Compound, Space group, Case, Functional, Remark, Result
Al2Sn2O7, "C2/c, No. 15", -, SevenNet-l3i5 (machine-learned potential), -, Hill shear modulus 45.75 GPa; Hill Young's modulus EH 119.7 GPa; polycrystalline Poisson's ratio ν (Hill average) 0.308; aggregate compressional wave velocity VP 6.030 km/s; vt (polycrystal) 3.178 km/s; θD^el 444.9 K
HfSi6CGe6, "Cm, No. 8", -, PET-OMAD-S (machine-learned potential), -, Hill shear modulus 35.84 GPa; Hill Young's modulus EH 93.01 GPa; polycrystalline Poisson's ratio ν (Hill average) 0.298; aggregate compressional wave velocity VP 4.995 km/s; vt (polycrystal) 2.681 km/s; θD^el 334.6 K
Ba4AsCl5, Immm, -, SOGGA, -, Hill shear modulus 12.69 GPa; Hill Young's modulus EH 33.04 GPa; polycrystalline Poisson's ratio ν (Hill average) 0.301; aggregate compressional wave velocity VP 3.413 km/s; vt (polycrystal) 1.820 km/s
Zr8In4GaSn3, "I4/mmm, No. 139", -, PET-OMat-S (machine-learned potential), -, Hill shear modulus 34.74 GPa; Hill Young's modulus EH 92.74 GPa; C11 154.7 GPa; C12 49.51 GPa; C13 72.55 GPa; C33 144.9 GPa
Sc2TiO5, "Cmcm, No. 63", -, MACE-MPA-0 (machine-learned potential), -, Hill shear modulus 67.08 GPa; Hill Young's modulus EH 176.6 GPa; polycrystalline Poisson's ratio ν (Hill average) 0.316; aggregate compressional wave velocity VP 8.425 km/s; vt (polycrystal) 4.368 km/s; θD^el 621.3 K
NiF3, Pm-3m, on the lattice of TiF3, r²SCAN, "doubtful: a control may not isolate what it is meant to, or may not be quite as described", Hill shear modulus 39.48 GPa; Hill Young's modulus EH 81.28 GPa; C11 109.7 GPa; C12 -11.67 GPa; C44 29.41 GPa
K2TiWN4, "I-4, No. 82", -, MACE-MPA-0 (machine-learned potential), -, Hill shear modulus 19.10 GPa; Hill Young's modulus EH 50.34 GPa; C11 97.20 GPa; C12 17.28 GPa; C13 35.62 GPa; C33 52.50 GPa
Ga2B6N5P3, "P3m1, No. 156", -, MACE-MPA-0 (machine-learned potential), -, Hill shear modulus 79.51 GPa; Hill Young's modulus EH 210.5 GPa; C11 287.7 GPa; C12 157.7 GPa; C13 117.2 GPa; C33 447.7 GPa
In3P2As, P-4m2, P-4m2 order with 44% unlike pairs, PET-OMAD-S (machine-learned potential), -, Hill shear modulus 29.26 GPa; Hill Young's modulus EH 75.76 GPa; C11 107.4 GPa; C12 28.56 GPa; C13 48.79 GPa; C33 85.80 GPa
KBa2O6I, "Fm-3m, No. 225", -, GGA-PBEsol, -, Hill shear modulus 32.79 GPa; Hill Young's modulus EH 86.96 GPa; C11 182.4 GPa; C12 33.71 GPa; C44 17.57 GPa; polycrystalline Poisson's ratio ν (Hill average) 0.326
Ir3Pd, Pmmn, on the lattice of Co3Pd, PET-OMat-S (machine-learned potential), -, Hill shear modulus 221.2 GPa; Hill Young's modulus EH 603.6 GPa; polycrystalline Poisson's ratio ν (Hill average) 0.365; aggregate compressional wave velocity VP 6.645 km/s; vt (polycrystal) 3.067 km/s; θD^el 448.5 K
RbCuMgS2, "Cmme, No. 67", -, PET-OMAD-S (machine-learned potential), -, Hill shear modulus 9.01 GPa; Hill Young's modulus EH 24.07 GPa; polycrystalline Poisson's ratio ν (Hill average) 0.336; aggregate compressional wave velocity VP 3.298 km/s; vt (polycrystal) 1.641 km/s; θD^el 191.2 K
Mo2Al3, "I4/mmm, No. 139", -, MACE-MPA-0 (machine-learned potential), -, Hill shear modulus 49.55 GPa; Hill Young's modulus EH 134.7 GPa; C11 209.0 GPa; C12 192.0 GPa; C13 97.08 GPa; C33 246.5 GPa
V6ReMn, "Cmmm, No. 65", -, PET-OMat-S (machine-learned potential), -, Hill shear modulus 65.52 GPa; Hill Young's modulus EH 178.0 GPa; polycrystalline Poisson's ratio ν (Hill average) 0.358; aggregate compressional wave velocity VP 5.867 km/s; vt (polycrystal) 2.759 km/s; θD^el 391.4 K
Ba3Sc4O9, "R-3, No. 148", -, SevenNet-0+D3(BJ) (machine-learned potential), doubtful, Hill shear modulus 64.51 GPa; Hill Young's modulus EH 165.0 GPa; polycrystalline Poisson's ratio ν (Hill average) 0.279; aggregate compressional wave velocity VP 6.320 km/s; vt (polycrystal) 3.501 km/s; θD^el 476.1 K
ZrAg3, "Pm-3m, No. 221", on the lattice of VAg3, PET-OMat-S (machine-learned potential), -, Hill shear modulus 22.60 GPa; Hill Young's modulus EH 64.63 GPa; C11 169.7 GPa; C12 146.4 GPa; C44 35.17 GPa; polycrystalline Poisson's ratio ν (Hill average) 0.430